First-principles data

Li3MnSiO7C in P21/m, no. 11 | r2SCAN+U | manganese 3d occupation number per atom 4.9 | manganese 3d band centre (filled states only, valence band top at zero) -3.50 eV | silicon 3p occupation number per atom 0.9 | silicon 3p band centre (filled states only, valence band top at zero) -4.82 eV | carbon 2p occupation number per atom 1.4 | carbon 2p band centre (filled states only, valence band top at zero) -6.58 eV
Sn6AuSr2 in Amm2, no. 38 | r²SCAN | gold 5d occupation number per atom 9.7 | centroid of the occupied Au 5d PDOS (E_F = 0) -5.33 eV | tin 5s occupation number per atom 1.6 | centroid of the occupied Sn 5s PDOS (E_F = 0) -7.20 eV | tin 5p occupation number per atom 2.9 | centroid of the occupied Sn 5p PDOS (E_F = 0) -2.58 eV